DFT results

Q: What does rev-vdW-DF2 give for CH₃N(CH₂)CH₃* → CH₃N(CH)CH₃* + H* over the clean Al-terminated D023-ZrAl₃(110) surface (remark: this method missed its lab check)?
A: The transition-state energy relative to the adsorbed reactant is 1.35 eV.